4H-SiC (P63mc), As on Si's site next to F on C's site, 4H polytype, charge 0, C1 symmetry by DFT (r2SCAN) → minimum F-Si bond distance at the defect site 1.632 Å, net integrated spin magnetization 0 μB
GaN, pair made of an interstitial fluorine atom and silicon replacing gallium, Cs-symmetric defect, net charge 0 by PBEsol at r2SCAN's lattice (remark: further local modes may be missing) → F-Si bond distance at the defect site 1.800 Å